First-principles data

| Formula | Space group | System | Theory | Remark | Result |
|---|---|---|---|---|---|
| Ta₄C₂SbAs (112̄0) surface | P6̄m2 | thickness t = 8.3 Å | GGA-PBEsol | - | near-Fermi-level density of states (DOS, window half-width ≈ 0.2 eV) 0.606 states/eV per atom |
| TiNbO₄ (100) surface | Pmma | thickness t = 7.8 Å | GGA-PBEsol | - | near-Fermi-level density of states (DOS, window half-width ≈ 0.2 eV) 0.331 states/eV per atom; spin polarisation in the vicinity of the Fermi level 71.66 %; largest atomic spin magnetic moment 0.438 μ_B |
| Ag2In | Pnma | (010) surface, 6.3 Å film | r²SCAN+SOC | doubtful | near-Fermi-level density of states (DOS, window half-width ≈ 0.2 eV) 0.347 states/eV per atom |
| Mg₃PtPd (110) surface | Cmcm | thickness t = 8.8 Å | optPBE-vdW | - | near-Fermi-level density of states (DOS, window half-width ≈ 0.2 eV) 0.337 states/eV per atom |
| Ti₃CN₂ (100) surface | P4/nmm | thickness t = 4.5 Å | HSE12s | - | near-Fermi-level density of states (DOS, window half-width ≈ 0.2 eV) 0.309 states/eV per atom |
| Zr4PdAu | P4/mmm | (110) surface, 9.3 Å film | HSE | - | near-Fermi-level density of states (DOS, window half-width ≈ 0.2 eV) 0.810 states/eV per atom |
| ScPt4Al3 | R-3m | (11-20) surface, 10.7 Å film | HSE12s | - | near-Fermi-level density of states (DOS, window half-width ≈ 0.2 eV) 0.300 states/eV per atom |
| AgCu5 | Cmmm | - | BEEF-vdW | - | near-Fermi-level density of states (DOS, window half-width ≈ 0.2 eV) 0.292 states/eV per atom |
| CuSn₂ (111) surface | Fm3̄m | thickness t = 7.4 Å | LDA | doubtful | near-Fermi-level density of states (DOS, window half-width ≈ 0.2 eV) 0.425 states/eV per atom |
| Ta₂AlC (112̄0) surface | R3m | thickness t = 6.1 Å | r²SCAN+D3(BJ)-ATM+SOC | - | near-Fermi-level density of states (DOS, window half-width ≈ 0.2 eV) 0.478 states/eV per atom |
| LaPdCuGa (112̄0) surface | R3m | thickness t = 6.5 Å | GGA-PBEsol | - | near-Fermi-level density of states (DOS, window half-width ≈ 0.2 eV) 0.731 states/eV per atom |
| HfRhAs | - | thin (101̄0)-oriented layer, around 11 Å in thickness, indices relative to the ordered structure's axes | r²SCAN | - | near-Fermi-level density of states (DOS, window half-width ≈ 0.2 eV) 0.620 states/eV per atom |
| Pd₂Ag₇ (101̄0) surface | P3̄1m | thickness t = 8.5 Å | LDA | doubtful | near-Fermi-level density of states (DOS, window half-width ≈ 0.2 eV) 0.395 states/eV per atom |
| TaIr (100) surface | Pmma | thickness t = 6.9 Å | mBEEF | - | near-Fermi-level density of states (DOS, window half-width ≈ 0.2 eV) 1.121 states/eV per atom |
| Sc₄SnC₂Se (112̄0) surface | P6̄m2 | thickness t = 6.8 Å | r²SCAN | - | near-Fermi-level density of states (DOS, window half-width ≈ 0.2 eV) 0.191 states/eV per atom |
| Sc8Hf2Zr | P-1 | (100) surface, 15.8 Å film | HSE | - | near-Fermi-level density of states (DOS, window half-width ≈ 0.2 eV) 1.040 states/eV per atom |
| MoCo₃Si₅ (112̄0) surface | P3m1 | thickness t = 7.5 Å | r²SCAN | - | near-Fermi-level density of states (DOS, window half-width ≈ 0.2 eV) 0.453 states/eV per atom |
| Ca₃Mg₂In₃ | Immm | - | HSE | - | near-Fermi-level density of states (DOS, window half-width ≈ 0.2 eV) 0.332 states/eV per atom |
| CaMnRuSi₂ (100) surface | I4̄m2 | thickness t = 7.9 Å | BEEF-vdW | - | near-Fermi-level density of states (DOS, window half-width ≈ 0.2 eV) 0.622 states/eV per atom; spin polarisation in the vicinity of the Fermi level -32.65 %; largest atomic spin magnetic moment 3.352 μ_B |
| ZrSnSe4 | P2/m | sheet, 1 layer | vdW-DF-cx | - | near-Fermi-level density of states (DOS, window half-width ≈ 0.2 eV) 0.208 states/eV per atom |
| RuAgCu₂ | - | thin (112̄0)-oriented layer, roughly 8 Å in thickness, outermost Ag sites occupied by Rh | LDA | - | near-Fermi-level density of states (DOS, window half-width ≈ 0.2 eV) 0.890 states/eV per atom |
| Ti3Sb | I4/mcm | (101) surface, 9.3 Å film | r²SCAN+SOC | - | near-Fermi-level density of states (DOS, window half-width ≈ 0.2 eV) 0.971 states/eV per atom |
| CaCo₄As₂ | - | thin (100)-oriented layer, around 14 Å in thickness, indices relative to the ordered structure's axes | r²SCAN | - | near-Fermi-level density of states (DOS, window half-width ≈ 0.2 eV) 0.670 states/eV per atom; spin polarisation in the vicinity of the Fermi level -13.94 %; largest atomic spin magnetic moment 1.798 μ_B |
| MnAu₂Ag (100) surface | I4̄m2 | thickness t = 6.0 Å | GGA-PBEsol | - | near-Fermi-level density of states (DOS, window half-width ≈ 0.2 eV) 0.490 states/eV per atom; largest atomic spin magnetic moment 4.238 μ_B |